Ca₂SnCl₆ in R-3 / r2SCAN+rVV10 / net spin moment 0.00 μB per atom
Bi2CoO2F4 in Cmce / r2SCAN+rVV10 / net spin moment 0.00 μB per atom
Cs₂Pb₂Te₃ in I2₁3 / DFT (r2SCAN) / net spin moment 0.00 μB per atom
RbTl₄Br₅ in Immm / rev-vdW-DF2 / net spin moment 0.00 μB per atom
AuOCl in R-3 / DFT (r2SCAN) / net spin moment 0.00 μB per atom
CuSnTa₂Se₄ in R3m / DFT (r2SCAN) / net spin moment 0.00 μB per atom
Rb₂NaMnO₄ in P2₁/m / DFT-PBE / net spin moment 0.00 μB per atom
NiCuAl₂ in Cmmm / DFT (r2SCAN) / net spin moment 0.00 μB per atom
YCuOSe in P4/mmm / r2SCAN+rVV10 / net spin moment 0.00 μB per atom
Rb₂Zn₃S₄ in Ibam / hybrid DFT (HSE06) / net spin moment 0.00 μB per atom
YHfO2N in Cm / DFT (r2SCAN) / net spin moment 0.00 μB per atom
BaBeSi₂O₆ in P2₁ / DFT (r2SCAN) / net spin moment 0.00 μB per atom
Mn₃Fe₅As₄ in P4mm / DFT (r2SCAN) (remark: the magnetic order is undecided) / net spin moment 0.00 μB per atom
Ca2NCl in R-3m / DFT (r2SCAN) / net spin moment 0.00 μB per atom
Mn4Co2ZnGa in C2 / DFT (r2SCAN) / net spin moment 0.00 μB per atom
CaBeVN₃ in P2₁ / DFT (r2SCAN) / net spin moment 0.00 μB per atom
BeC₂N₄H₂ in Cc / DFT-PBE / net spin moment 0.00 μB per atom
NbMnSi in P-62m / DFT (r2SCAN) / net spin moment 0.00 μB per atom
two-layer pseudowollastonite (CaSiO₃) / DFT (r2SCAN) / net spin moment 0.00 μB per atom
Mn₂CrHf₂N₅ in R-3m / r2SCAN+rVV10 / net spin moment 0.00 μB per atom
O₄N₃H₉S₂ in P1 / r2SCAN+D4 / net spin moment 0.00 μB per atom
K2CrSe2 in Ibam / r2SCAN+rVV10 / net spin moment 0.00 μB per atom
CaMo2O4 in I41/amd / r2SCAN+U / net spin moment 0.00 μB per atom
GeO₂ in I-4m2 / hybrid DFT (HSE06) / net spin moment 0.00 μB per atom
NbMn₆Ir₆ in Cmcm / DFT (r2SCAN) / net spin moment 0.00 μB per atom
Ca2MoN3 in C2/m / DFT-PBE / net spin moment 0.00 μB per atom
LuCu₂ in Imma / DFT-PBE / net spin moment 0.00 μB per atom
Tl₂PdSe₂ in Pbam / rev-vdW-DF2 / net spin moment 0.00 μB per atom
Sr₅Ta₄O₁₅ in P-3c1 / hybrid DFT (HSE06) / net spin moment 0.00 μB per atom
β-GaO(OH) in Pmn21 / r2SCAN+U / net spin moment 0.00 μB per atom
NaCoO2 in Fd-3m / DFT (r2SCAN) / net spin moment 0.00 μB per atom
TaNF in P-6m2 / DFT (r2SCAN) / net spin moment 0.00 μB per atom